According to r2SCAN+rVV10, Ti3GeO (Pm-3m, #221) has a formation energy from the elements of -1.4 eV per atom. According to PET-OMat-S (machine-learned potential), PdRu3Zr8 (P4/mmm, #123) has a formation energy from the elements of -0.4 eV per atom. According to LDA, zeta′-SnAu5 (remark: doubtful: it includes the strain energy of another functional's geometry) has a formation energy from the elements of 0.0 eV per atom. In the lab, SnAu5 (R32) shows a formation enthalpy of -34.8 kJ/mol (ζ′, hcp). According to r2SCAN, LaSr5N4 (C2/m, #12) has a formation energy from the elements of -0.8 eV per atom. According to LDA+SOC, Mo5Ta3 (P4/mmm, #123) has a formation energy from the elements of -0.2 eV per atom. At the RPA@PBEsol level, Al5CuCo (R3m, #160) (remark: doubtful: it includes the strain energy of another functional's geometry) shows a formation energy from the elements of -0.1 eV per atom. At the vdW-DF2 level, As2Te5 (C2/m, #12) (remark: doubtful: it includes the strain energy of another functional's geometry) shows a formation energy from the elements of 0.2 eV per atom. At the HSE06 level, AlCuRu2 (P4/mmm, #123) (remark: doubtful: it includes the strain energy of another functional's geometry) shows a formation energy from the elements of -0.2 eV per atom. According to PET-OMat-S (machine-learned potential), NiPt2Pd3Fe2 (Amm2, #38) has a formation energy from the elements of -0.1 eV per atom. According to SevenNet-0 (machine-learned potential), TaNbW2 (Pmmm) has a formation energy from the elements of -0.1 eV per atom. At the PBEsol level, SnGe4Pb (P3m1, #156) shows a formation energy from the elements of 0.1 eV per atom. At the r2SCAN level, GaNiV6 (Pm-3, #200) shows a formation energy from the elements of -0.2 eV per atom. At the PET-OMat-S (machine-learned potential) level, Bi3Zn4Cs (P4/mmm, #123) shows a formation energy from the elements of 0.0 eV per atom. According to r2SCAN+D3(BJ), V2NbSe4Te2 (P3m1, #156) (remark: doubtful: it includes the strain energy of another functional's geometry) has a formation energy from the elements of -0.7 eV per atom. According to MACE-MPA-0 (machine-learned potential), NbV2CrN4 (Cmmm) has a formation energy from the elements of -0.8 eV per atom. At the PET-MAD-S 1.6 (machine-learned potential) level, Ga3InSb3As7 (R3m, #160) shows a formation energy from the elements of -0.1 eV per atom.